Calculated properties

Q: What does rev-vdW-DF2 give for Mo((CH3)3CN)(N(CH3)2)2 adsorbed on Mo(110)?
A: The d_min(Mo_ads-Mo_surf) is 2.40 Å, the shortest C-Mo distance (adsorbate C, surface Mo) is 2.62 Å, the shortest N-Mo distance (adsorbate N, surface Mo) is 2.14 Å, the longest C–C bond in the adsorbed species is 1.54 Å, the r_max(Mo–N), adsorbate-internal bonds is 2.14 Å and the r_max(C–N), adsorbate-internal bonds is 1.50 Å.